Calculated properties

orthorhombic BaNi$_2$P$_4$ was studied in rMS-RPBEl, where its volume equals 17.7 Å³/atom.
Within DFT-HSE06, BaMgOPo (P6$_3$mc, #186) (+1% (0001) biaxial strain) is found to have a volume of 28.8 Å³/atom.